Q: What does r2SCAN ΔSCF on r2SCAN+rVV10 geometries give for an N atom (in C2H6N; bonded to 2 C, and to 2 Cu of the surface) of the adsorbed product of the step Ta(NMe2)5 → Ta(NMe2)4* + NMe2* on bare Cu(111) (coverage 1.14 per nm²) (remark: not checked against measurements; the product may have lower forms; the hole is probably overscreened in this small cell)?
A: The core-level N 1s binding-energy shift (relative to N bonded to 2 C and Ta in gaseous Ta(NMe2)5, a mean over 5 such atoms, after adding the adsorbate-free surface's work function) is -0.18 eV and the final-state (screening) part of the N 1s shift (relative to N bonded to 2 C and Ta in gaseous Ta(NMe2)5, a mean over 5 such atoms, after adding the adsorbate-free surface's work function) is -2.26 eV.

Task: estimate the DD-r2SCAN result for a S-on-O substitution in ordered Hf$_{0.5}$Zr$_{0.5}$O$_2$ (space group Pc) (on the O sublattice with 2 Hf and 2 Zr neighbours, average bond length 2.19 Å, total magnetization 1 μB for q = +5 and 0 μB for q = +4, in a metastable structure at q = +5) (remark: it has rearranged away from the named sites; one charge is never the lowest (negative U); an unsure charge correction; a lower structure may be missing; the host itself traps this carrier about as well).
Answer: transition level above valence band (+5/+4) 0.47 eV and transition level below conduction band (+5/+4) 5.86 eV